DFT results

formula & space group & case & functional & remark & result \\
\hline
hexagonal Hf$_3$Ti$_2$Ge$_3$ & P6$_3$/mcm & neutral Ge self-interstitial ($\mathrm{Ge_{i}}$), 32-site supercell & v2-sregTM & - & density of states N(E) averaged over approximately E$_F$ ± 0.4 eV 0.533 states/eV per atom \\
V$_2$MoAu & - & (100)-cut slab, slab thickness of about 9 Å, indexed in the ordered cell, Au atoms nearest the surface replaced with Ag & DFT-r2SCAN & doubtful & density of states N(E) averaged over approximately E$_F$ ± 0.2 eV 0.747 states/eV per atom; near-E$_F$ spin polarization 24.75 %; largest atomic spin magnetic moment 2.262 μ_B \\
cubic Pd$_2$ZnIn(110) surface & Fm-3m & d$_{slab}$ = 4.4 Å & DFT (LDA) & - & density of states N(E) averaged over approximately E$_F$ ± 0.2 eV 0.449 states/eV per atom \\
monoclinic Ba$_2$Sr$_3$Ca$_4$ & C2/m & neutral Ca monovacancy (VCa) (next to 2 Ba, 4 Ca and 6 Sr), 36-atom supercell, referenced to the pure elements & DFT-PBEsol & - & formation enthalpy 0.97 eV \\